Computed values

optB88-vdW//rev-vdW-DF2 predicts that the reaction Ir(EtCp)(chd)* + O* → Ir(EtCp)* + cyclo[CH(O)CHCH2CH2CHCH]* on Ir(111) precovered with 7.4 O per nm² (1.61 nm² cell, chd: 1,3-cyclohexadiene) (remark: the same calculation in rev-vdW-DF2 missed its lab check on clean surfaces' barriers; the clean surface's value is doubtful; DFT didn't follow the whole path; it binds differently on the clean surface; the clean surface's cell may differ in width) has a ΔΔE_TS (covered − clean, each vs. gas phase) of 0.76 eV.

r2SCAN on HSE06 geometries gives Zr-site Ru in baddeleyite (zirconia) (charge -1, spin 1/2, about C1 symmetry, nucleus: Zr with 7 O at 2.05 to 2.27 Å, 3.17 Å from the atom with the most spin) (remark: hardly checked against measurements for such a metal; the isotropic part lacks core polarization; in a test radical the isotropic part was over 25% off the all-electron value) a ⁹¹Zr dipolar hyperfine term T (A∥ = a_iso + 2T) of -0.75 MHz.

rev-vdW-DF2 gives an ordered monolayer of the phosphonic acid C11H26NO3P (R-PO(OH)2 → RPO3H* + H*, R = 11-aminoundecyl, H* on a surface anion) on bare monoclinic WO3(001) (remark: not checked against measurements; a small difference, which magnifies errors; at one density or more, protons moved, so the layer isn't quite the equation's product) an energy change per molecule added on taking the packing density from 1.84 to 3.69 per nm² (negative if energy is released) of -2.8 eV.

rev-vdW-DF2 predicts that the NO-on-Se defect in unsupported monolayer InSe (remark: a lower bound, as the guest's own compounds aren't counted; not checked against measurements) has a formation energy of the neutral defect under In-rich conditions, with N from N₂ gas and O from O₂ gas of 0.13 eV and a formation energy of the neutral defect under Se-rich conditions, with N from N₂ gas and O from O₂ gas of 1.02 eV.